DFT results

At the r²SCAN level, a (100)-oriented surface of Co5V (space group Cmmm) (d_slab = 8.7 Å) (remark: doubtful) shows a net magnetic moment of 1.04 μB/atom.

At the r2SCAN+rVV10 level, a (11-20)-oriented surface of ordered AlP0.5As0.25Sb0.25 (space group P3m1) (d_slab = 4.0 Å) shows an electron affinity of 3.69 eV.